First-principles data

With r²SCAN, we obtain for an ordered alloy with lead at a site fraction x = 1/16 on the copper sublattice of Cu (copper) in No. 225 (neutral Cu15Pb cell of symmetry Im-3m, in tension along [110], other stresses relaxed) a strain energy at 1% tensile strain of 0.4 meV per atom, a strain energy at 2.5% tensile strain of 2.4 meV per atom, a strain energy at 5% tensile strain of 8.1 meV per atom, a strain energy at 6.2% tensile strain of 11.4 meV per atom, a strain energy at 6.8% tensile strain of 12.9 meV per atom and a strain energy at 7.5% tensile strain of 14.8 meV per atom.
Calculations on an ordered alloy with lanthanum at a site fraction x = 1/16 on the tungsten sublattice of W (tungsten) in No. 229 (neutral W15La cell of symmetry Pm-3m, in tension along [100], other stresses relaxed) with r²SCAN yield a strain energy at 1% tensile strain of 2.0 meV per atom, a strain energy at 2.5% tensile strain of 11.8 meV per atom, a strain energy at 5% tensile strain of 43.9 meV per atom, a strain energy at 7.5% tensile strain of 91.2 meV per atom, a strain energy at 10% tensile strain of 149.1 meV per atom and a strain energy at 12.5% tensile strain of 210.1 meV per atom.
Calculations on ZnTe (zinc telluride) in No. 216 (in tension along [110], other stresses relaxed) with r²SCAN yield a strain energy at 30% tensile strain of 271.0 meV per atom and a strain energy at 32.5% tensile strain of 298.3 meV per atom.
Calculations on ZnS (zinc sulphide) in No. 216 (in shear on (111) along [11-2], other stresses relaxed) with r²SCAN yield an elastic strain energy per atom at a shear strain of 21% of 57.6 meV per atom, an elastic strain energy per atom at a shear strain of 24.5% of 75.4 meV per atom, an elastic strain energy per atom at a shear strain of 28% of 94.7 meV per atom, an elastic strain energy per atom at a shear strain of 31.5% of 115.2 meV per atom, an elastic strain energy per atom at a shear strain of 35% of 137.0 meV per atom and an elastic strain energy per atom at a shear strain of 38.5% of 159.9 meV per atom.
With r²SCAN, we obtain for AlAs (aluminum arsenide) in No. 216 (in biaxial tension in (111), equal strains in the plane, free along its normal) an E_strain at 0.8% biaxial strain of 1.6 meV per atom, an E_strain at 2% biaxial strain of 9.6 meV per atom, an E_strain at 4% biaxial strain of 36.6 meV per atom, an E_strain at 6% biaxial strain of 78.9 meV per atom, an E_strain at 8% biaxial strain of 134.0 meV per atom and an E_strain at 10% biaxial strain of 199.7 meV per atom.
With r²SCAN, we obtain for an ordered alloy with niobium at a site fraction x = 1/8 on the titanium sublattice of TiN (titanium mononitride) in No. 225 (neutral Ti7NbN8 cell of symmetry Fm-3m, in tension along [100], other stresses relaxed) a strain energy at 13.6% tensile strain of 186.5 meV per atom, a strain energy at 15% tensile strain of 214.9 meV per atom and a strain energy at 17.5% tensile strain of 262.7 meV per atom.
With r²SCAN, we obtain for ScN in Fm-3m (in tension along [110], other stresses relaxed) a strain energy at 1% tensile strain of 1.4 meV per atom, a strain energy at 2.5% tensile strain of 8.4 meV per atom and a strain energy at 5% tensile strain of 32.5 meV per atom.
With r²SCAN, we obtain for AlN in F-43m (in shear on (111) along [-1-12], other stresses relaxed) (remark: past the first instability in r2SCAN) an elastic strain energy per atom at a shear strain of 42% of 662.3 meV per atom.
With r²SCAN, we obtain for TiO2 (titania) in No. 141 (anatase structure, in shear on (010) along [100], other stresses relaxed) an elastic strain energy per atom at a shear strain of 1.4% of 0.5 meV per atom, an elastic strain energy per atom at a shear strain of 3.5% of 2.9 meV per atom, an elastic strain energy per atom at a shear strain of 7% of 11.4 meV per atom, an elastic strain energy per atom at a shear strain of 10.5% of 25.7 meV per atom and an elastic strain energy per atom at a shear strain of 14% of 45.8 meV per atom.
Calculations on an ordered alloy with silicon at a site fraction x = 1/32 on the germanium sublattice of Ge (germanium) in No. 227 (neutral Ge31Si cell of symmetry I-43m, in tension along [111], other stresses relaxed) with r²SCAN yield a strain energy at 1% tensile strain of 1.1 meV per atom, a strain energy at 2.5% tensile strain of 6.6 meV per atom, a strain energy at 5% tensile strain of 25.4 meV per atom, a strain energy at 7.5% tensile strain of 54.4 meV per atom, a strain energy at 10% tensile strain of 91.7 meV per atom and a strain energy at 12.5% tensile strain of 135.9 meV per atom.
With r²SCAN, we obtain for ZrC (zirconium monocarbide) in No. 225 (in tension along [111], other stresses relaxed) a strain energy at 1% tensile strain of 1.6 meV per atom, a strain energy at 2.5% tensile strain of 10.1 meV per atom, a strain energy at 5% tensile strain of 40.1 meV per atom, a strain energy at 7.5% tensile strain of 89.2 meV per atom, a strain energy at 10% tensile strain of 156.2 meV per atom and a strain energy at 12.5% tensile strain of 239.4 meV per atom.
Calculations on IrO2 in P42/mnm (rutile-type structure, in shear on (010) along [001], other stresses relaxed) with r²SCAN (remark: run without spin, though a magnetic state lies lower at the highest stress; past the peak, where the crystal may have given way) yield an elastic strain energy per atom at a shear strain of 42.9% of 748.5 meV per atom.
With r²SCAN, we obtain for NiSi2 (nickel disilicide) in No. 225 (fluorite-type structure, in shear on (001) along [100], other stresses relaxed) an elastic strain energy per atom at a shear strain of 1.4% of 0.8 meV per atom, an elastic strain energy per atom at a shear strain of 3.5% of 4.8 meV per atom, an elastic strain energy per atom at a shear strain of 7% of 16.9 meV per atom, an elastic strain energy per atom at a shear strain of 10.5% of 35.1 meV per atom, an elastic strain energy per atom at a shear strain of 14% of 58.9 meV per atom and an elastic strain energy per atom at a shear strain of 17.5% of 88.0 meV per atom.
Calculations on CuI in F-43m (in tension along [110], other stresses relaxed) with r²SCAN yield a strain energy at 1% tensile strain of 0.3 meV per atom, a strain energy at 2.5% tensile strain of 2.2 meV per atom, a strain energy at 5% tensile strain of 8.7 meV per atom, a strain energy at 7.5% tensile strain of 18.9 meV per atom, a strain energy at 10% tensile strain of 32.2 meV per atom and a strain energy at 12.5% tensile strain of 47.8 meV per atom.
With r²SCAN, we obtain for BaF2 (barium fluoride) in No. 225 (fluorite-type structure, in shear on (111) along [11-2], other stresses relaxed) an elastic strain energy per atom at a shear strain of 1.4% of 0.3 meV per atom, an elastic strain energy per atom at a shear strain of 3.5% of 1.9 meV per atom, an elastic strain energy per atom at a shear strain of 7% of 7.7 meV per atom, an elastic strain energy per atom at a shear strain of 10.5% of 17.3 meV per atom, an elastic strain energy per atom at a shear strain of 14% of 30.8 meV per atom and an elastic strain energy per atom at a shear strain of 17.5% of 48.3 meV per atom.
With r²SCAN, we obtain for Al3Sc (scandium trialuminide) in No. 221 (L12 structure, in hydrostatic tension) (remark: past the first instability in r2SCAN) an elastic strain energy per atom at an average linear strain of 12% of 451.0 meV per atom, an elastic strain energy per atom at an average linear strain of 14% of 576.2 meV per atom, an elastic strain energy per atom at an average linear strain of 16% of 706.7 meV per atom, an elastic strain energy per atom at an average linear strain of 18% of 840.8 meV per atom and an elastic strain energy per atom at an average linear strain of 20% of 977.0 meV per atom.
With r²SCAN, we obtain for an ordered alloy with boron at a site fraction x = 1/8 on the indium sublattice of InP (indium(III) phosphide) in No. 216 (neutral In7BP8 cell of symmetry F-43m, in shear on (111) along [11-2], other stresses relaxed) an elastic strain energy per atom at a shear strain of 1.4% of 0.4 meV per atom, an elastic strain energy per atom at a shear strain of 3.5% of 2.6 meV per atom, an elastic strain energy per atom at a shear strain of 7% of 10.0 meV per atom, an elastic strain energy per atom at a shear strain of 10.5% of 21.5 meV per atom, an elastic strain energy per atom at a shear strain of 14% of 36.5 meV per atom and an elastic strain energy per atom at a shear strain of 17.5% of 54.4 meV per atom.
Calculations on ZrN (zirconium mononitride) in No. 225 (in biaxial tension in (100), equal strains in the plane, free along its normal) with r²SCAN yield an E_strain at 0.8% biaxial strain of 2.8 meV per atom, an E_strain at 2% biaxial strain of 16.9 meV per atom, an E_strain at 4% biaxial strain of 63.1 meV per atom, an E_strain at 6% biaxial strain of 132.5 meV per atom and an E_strain at 8% biaxial strain of 219.3 meV per atom.
Calculations on TaAl3 (tantalum trialuminide) in No. 139 (D022 structure, in biaxial tension in (001), equal strains in the plane, free along its normal) with r²SCAN yield an E_strain at 0.8% biaxial strain of 2.2 meV per atom, an E_strain at 2% biaxial strain of 13.0 meV per atom, an E_strain at 4% biaxial strain of 48.7 meV per atom, an E_strain at 6% biaxial strain of 103.1 meV per atom, an E_strain at 8% biaxial strain of 172.5 meV per atom and an E_strain at 10% biaxial strain of 253.4 meV per atom.
With r²SCAN, we obtain for NaCl in Fm-3m (in shear on (111) along [11-2], other stresses relaxed) an elastic strain energy per atom at a shear strain of 21% of 56.9 meV per atom and an elastic strain energy per atom at a shear strain of 24.5% of 75.7 meV per atom.
Calculations on PtAl2 (platinum dialuminide) in No. 225 (fluorite-type structure, in uniaxial strain normal to (110), lateral lattice held) with r²SCAN yield a strain energy at 1.2% tensile strain of 1.6 meV per atom, a strain energy at 3% tensile strain of 9.8 meV per atom, a strain energy at 6% tensile strain of 38.0 meV per atom, a strain energy at 9% tensile strain of 82.7 meV per atom, a strain energy at 12% tensile strain of 141.3 meV per atom and a strain energy at 15% tensile strain of 210.8 meV per atom.
Calculations on CoSi (cobalt monosilicide) in No. 198 (B20 structure, in tension along [111], other stresses relaxed) with r²SCAN yield a strain energy at 30% tensile strain of 459.4 meV per atom.
Calculations on Pt2Si in I4/mmm (in tension along [100], other stresses relaxed) with r²SCAN yield a strain energy at 9.7% tensile strain of 66.1 meV per atom.
Calculations on CdS (cadmium sulphide) in No. 216 (in shear on (111) along [11-2], other stresses relaxed) with r²SCAN yield an elastic strain energy per atom at a shear strain of 21% of 30.8 meV per atom, an elastic strain energy per atom at a shear strain of 24.5% of 39.9 meV per atom, an elastic strain energy per atom at a shear strain of 28% of 49.6 meV per atom, an elastic strain energy per atom at a shear strain of 31.5% of 60.1 meV per atom, an elastic strain energy per atom at a shear strain of 35% of 71.0 meV per atom and an elastic strain energy per atom at a shear strain of 38.5% of 82.4 meV per atom.